TaNbPt [Fmmm] / DFT (PBEsol) / lowest zone-center optical phonon frequency (negative if imaginary) 83.46 1/cm
V2Fe3Ni4 [C2/m] / SevenNet-l3i5 (machine-learned potential) / lowest zone-center optical phonon frequency (negative if imaginary) 66.82 1/cm
Cu5AgSe [P4/mmm] / DFT (PBEsol) / lowest zone-center optical phonon frequency (negative if imaginary) 89.85 1/cm
ordered Cs0.5Rb0.5MgSb0.75As0.25 [I4mm] / DFT (PBEsol) / lowest zone-center optical phonon frequency (negative if imaginary) 49.88 1/cm